Simulation summary

Q: What does HSE06-D3(BJ)//r²SCAN+rVV10 give for the reaction Zr(HCOO)2* + 2 F* → Zr vacancy + ZrF2(HCOO)2(g) at a top Zr atom (originally bonded to 6 F; already out on the surface, 6.4 Å from its lattice site) on fluorinated (-111) surface of monoclinic ZrO₂ with 18.0 F atoms per nm² (1.33 nm² supercell with the surface rebuilt) (remark: not checked against measurements; includes a rearrangement of the surface; the surface has many rebuilt forms, and lower ones may exist; the surface is metastable, as it has a lower form)?
A: The etch product desorption energy is 3.58 eV.

Q: What does RPBE//r²SCAN+rVV10 give for the reaction Mn(CNCH3)2* + 2 Cl* → Mn vacancy + MnCl2(CNCH3)2(g) at a top Mn atom (originally bonded to 5 Cl) on MnCl2(10-14) (1.58 nm² cell) (remark: not checked against measurements; a state may be metastable)?
A: The etch product desorption energy is 0.17 eV.

Task: estimate the r²SCAN+rVV10 result for the reaction Cu(PEt3)* + Cl* → Cu vacancy + CuCl(PEt3)(g) at a top Cu atom (originally bonded to 3 Cl) on CuCl(110) (1.60 nm² cell) (remark: not checked against measurements; the whole slab distorted, so it may not be the real surface).
Answer: etch product desorption energy 2.10 eV

Q: What does RPBE//r²SCAN+rVV10 give for the reaction Sc(NMe2)3* → Sc vacancy + Sc(NMe2)3(g) at a top Sc atom (originally bonded to 5 F) on ScF₃(100) slab at its fivefold-coordinated site (1.62 nm^2 surface supercell) (remark: not checked against measurements; a state may be metastable; includes a rearrangement of the surface; the vacancy's form may be peculiar to r2SCAN+rVV10)?
A: The etch product desorption energy is 2.96 eV.

Task: estimate the ωB97M-V//r²SCAN+rVV10 result for the reaction Al(CH3COO)2* + F* → Al vacancy + AlF(CH3COO)2(g) at a top Al atom (originally bonded to 3 F and 3 O) on fluorinated (0001)-oriented alpha-phase Al₂O₃, fluorine areal density 10.2×10¹⁴ cm⁻² (1.37 nm² supercell with the surface rebuilt) (remark: not checked against measurements; the surface has many rebuilt forms, and lower ones may exist).
Answer: etch product desorption energy 6.23 eV

Task: estimate the r²SCAN+rVV10 result for the reaction Al(tfac)2* + F* → Al vacancy + AlF(tfac)2(g) (tfac = trifluoroacetylacetonate) at a top Al atom (originally bonded to 6 F) on α-AlF3(01-12) at its sixfold site (1.92 nm² cell) (remark: not checked against measurements; a state may be metastable).
Answer: etch product desorption energy 6.15 eV

Task: estimate the rev-vdW-DF2//r²SCAN+rVV10 result for the reaction CdI2* → Cd vacancy + CdI2(g) at a top Cd atom (originally bonded to 7 F) on CdF₂(111) facet (1.50 nm^2 surface supercell) (remark: not checked against measurements; a state may be metastable).
Answer: etch product desorption energy 3.64 eV

Task: estimate the rev-vdW-DF2//r²SCAN+rVV10 result for the reaction Zn(acnac)* + F* → Zn vacancy + ZnF(acnac)(g) (acnac = 4-iminopent-2-en-2-olate) at a top Zn atom (originally bonded to 5 F) on ZnF2(110) (1.65 nm² cell) (remark: not checked against measurements).
Answer: etch product desorption energy 3.10 eV

Q: What does rev-vdW-DF2//r²SCAN+rVV10 give for the reaction ZrBr* + 3 F* → ZrF3Br(g) at the added Zr atom (originally bonded to 6 F) on β-ZrF₄(100) slab with one ZrF₄ unit added (1.54 nm^2 surface supercell) (remark: not checked against measurements)?
A: The etch product desorption energy is 1.26 eV.

Q: What does rev-vdW-DF2//r²SCAN+rVV10 give for the reaction Sn(OH)2* + 2 F* → Sn vacancy + SnF2(OH)2(g) at a top Sn atom (originally bonded to 6 F) on SnF₄(001) facet (1.65 nm^2 surface supercell) (remark: not checked against measurements)?
A: The etch product desorption energy is 3.87 eV.

Q: What does RPBE//r²SCAN+rVV10 give for the reaction La(NMe2)* + 2 Cl* → La vacancy + LaCl2(NMe2)(g) at a top La atom (originally bonded to 8 Cl) on LaCl₃(10-10) facet (1.96 nm^2 surface supercell) (remark: not checked against measurements)?
A: The etch product desorption energy is 1.69 eV.

Task: estimate the r²SCAN+rVV10 result for the reaction Hf(NMe2)* + 3 F* → Hf vacancy + HfF3(NMe2)(g) at a top Hf atom (originally bonded to 6 F) on amorphous-state HfOF₂ (1.39 nm^2 surface supercell) (remark: not checked against measurements; one site of one small amorphous model).
Answer: etch product desorption energy 3.29 eV

Task: estimate the rev-vdW-DF2//r²SCAN+rVV10 result for the reaction CoCl2(py)* + 2 H* (on O) → Co vacancy holding 2 H + CoCl2(py)(g) (py = pyridine) at a top Co atom (originally bonded to 5 O) on CoO(100) at zero adsorbate coverage (1.42 nm^2 surface supercell) (remark: not checked against measurements; a structure isn't fully relaxed; its electronic state is in doubt).
Answer: etch product desorption energy 2.76 eV

Q: What does RPBE//r²SCAN+rVV10 give for the reaction Ga(dmae)3* → Ga vacancy + Ga(dmae)3(g) (dmae = 2-dimethylaminoethoxide) at a top Ga atom (originally bonded to 5 F) on GaF3(01-12) at its fivefold site (2.01 nm² cell) (remark: not checked against measurements; a state may be metastable)?
A: The etch product desorption energy is 1.66 eV.

Task: estimate the r²SCAN+rVV10 result for the reaction BaCl* + F* → Ba vacancy + BaFCl(g) at a top Ba atom (originally bonded to 7 F) on BaF₂(111) facet (1.48 nm^2 surface supercell) (remark: not checked against measurements).
Answer: etch product desorption energy 5.99 eV

Task: estimate the RPBE//r²SCAN+rVV10 result for the reaction Zr(C2H5)3* + F* → Zr vacancy + ZrF(C2H5)3(g) at a top Zr atom (originally bonded to 6 F) on β-ZrF4(-111) (1.80 nm² cell) (remark: not checked against measurements).
Answer: etch product desorption energy -0.06 eV